DFT results

According to r2SCAN on r2SCAN+rVV10 geometries, an isolated slab with 7 metal-atom layers built from bulk ferroelectric Pca21 HfO2 in the (101) orientation (polar axis c, bare) (remark: not checked against measurements) has a parent-crystal ΔE vs. bulk monoclinic (P21/c) of 61.7 meV per cation.
According to PBEsol on r2SCAN+rVV10 geometries, a free-standing (110) film of 4 cation layers cut from tetragonal (P42/nmc) ZrO2 (indexed on a 3.6 × 3.6 × 5.2 Å cell, bare, held to its symmetry) (remark: not checked against measurements) has a parent-crystal ΔE vs. bulk monoclinic (P21/c) of 78.7 meV per cation.
At the PBEsol on r2SCAN+rVV10 geometries level, a free-standing (101) film of 5 cation layers cut from tetragonal (P42/nmc) Hf0.5Zr0.5O2 (indexed on a 3.6 × 3.6 × 5.2 Å cell, Hf and Zr in alternate planes, with 4 H2O taken up on each face per 45 Å² cell) (remark: not checked against measurements) shows a parent-crystal ΔE vs. bulk monoclinic (P21/c) of 106.6 meV per cation.